First-principles data

## BN (F-43m), C on N's site next to Si on B's site, charge +1, spin 1/2, about C3v symmetry, nucleus: B with 3 N at 1.56 to 1.58 Å and 1 C at 1.57 Å, 1.57 Å from the atom with the most spin, mean of 3 alike
DD-PBE0 on HSE06 geometries results
remark: probably depends on the cell's size
isotropic ¹¹B hyperfine coupling constant: -11.9 MHz
axial part b of the boron-11 hyperfine tensor (where A∥ = a + 2b): 2.02 MHz
¹¹B quadrupolar coupling constant CQ: -1.00 MHz
integrated spin magnetization in the atom's Voronoi volume: 0.008 electrons